Calculations on HfCl4 adsorbed on a full inhibitor layer of acetylacetone (enol) (bound by Hacac + NH2* → C5H7O2* + NH3; 3.4 per nm²), less one molecule per cell, on amorphous Si3N4 with 4.3 NH2 and 4.3 NH per nm² (1.16 nm² cell, gas at 10 Pa) with transition-state theory on HSE06-D3(BJ)//r2SCAN+rVV10 (remark: not checked against measurements; one patch of a glass that a learned potential made; the slab has a lower form; with estimated vibrations) yield a log10 θ$_{mol}$,eq (fractional, non-reactive) at 250 °C of -0.3.
Calculations on an In atom (bonded to 5 O; 3.60 Å from the defect) at interstitial H (charge -1; as H on metal; nearest metals Zn at 1.6 Å, Zn at 1.7 Å, In at 2.6 Å, In at 2.7 Å and In at 3.5 Å) in amorphous In-Ga-Zn oxide (In:Ga:Zn = 3:1:1) with DFT-r2SCAN (remark: such values missed their lab check, which had only other elements; a learned potential made the glass; usually not the lowest form at this charge; includes a lasting rearrangement of the glass) yield a ¹¹⁵In nuclear quadrupole coupling constant (C_Q) of -276 MHz and an EFG tensor asymmetry of 0.76.
With r2SCAN-D4//ωB97X-D3(BJ), we obtain for gaseous W(CO)2(N2)⁺ (quartet, cation of: dicarbonyl(dinitrogen)tungsten) an electronic energy of the doublet relative to the quartet of 0.03 eV.
With HSE06 on r2SCAN geometries, we obtain for an O atom (neighbours Ga at 1.87 Å (which has 5 O), Ga at 1.90 Å (4 O), Zn at 1.98 Å (4 O); 3.96 Å from the defect) at an O vacancy (charge +2; the missing O was bonded to 1 In, 1 Ga and 1 Zn; nearest metals In at 2.2 Å, Ga at 2.5 Å, Zn at 2.7 Å, Zn at 3.0 Å and Ga at 3.8 Å) in amorphous phase of In-Ga-Zn-O with 1:3:2 cation stoichiometry (remark: such values missed their lab check; a learned potential made the glass; includes a lasting rearrangement of the glass) a ¹⁷O quadrupole coupling constant (C_Q) of 5.11 MHz and an EFG tensor asymmetry of 0.27.
Calculations on an added Ru atom in a-Ta$_2$O$_5$ (charge -1, Fermi level at mid-gap, mean over cells' lowest sites) with r2SCAN+rVV10 on r2SCAN geometries (remark: not checked against measurements; a learned potential made the glass; charge or spin leaves the guest in some cells) yield an E$_{sol}$ (ref. bulk Ru) of 4.12 eV and a solution energy relative to a free Ru atom of -2.55 eV.
Calculations on the first transition state in the aqueous cleavage of the Si-O bond of Si(OH)3-OAl(OH)2(H2O) (a cluster model of a silicate of Al) by F⁻ (3 further explicit waters, etchant at 1 mol/L, associative path; at this point: Si-F forms) with B3LYP-D4/C-PCM yield a d(Si–O) for the bond to the leaving group of 1.700 Å, an absolute value of the imaginary frequency of 177 cm^-1, a length of the partially formed Si-F bond of 2.202 Å and a ∠(incoming group···central atom–leaving group) of 82 deg.
With DFT (LDA), we obtain for polar o-HfO$_2$ with 3.12% of the cations replaced by Ce (stress-free, one quasi-random Hf31CeO64 cell) (remark: not checked against measurements) an ε$_∞$ (mean) of 5.25.
With r2SCAN on r2SCAN+rVV10 geometries, we obtain for the adsorbed product of the step Zn-O-H* + Hf(NMe2)4 → Zn-O-Hf(NMe2)3* + HNMe2 (earlier: ZnMe2 binds at O-H and loses Me as CH4, then H2O replaces the grafted group's Me with OH, releasing CH4) on α-cristobalite SiO2(101) with 4.9 single silanols per nm² (coverage 0.61 per nm²) (remark: the product may have lower forms) a vacuum level (VL) shift due to the adsorbate, referenced to the adsorbate-free surface of -0.94 eV.